DFT results

Task: estimate the PBEsol on HSE06 geometries result for a Sc substitutional on Ga neighboring a N self-interstitial in wurtzite GaN in No. 186 (charge 0, spin 1/2, about C1 symmetry, nucleus: Ga with 4 N at 1.84 to 1.93 Å, 1.84 Å from the atom with the most spin).
Answer: ⁶⁹Ga quadrupolar coupling constant C_Q 10.0 MHz and site spin magnetisation (Voronoi-cell integration) 0.003 electrons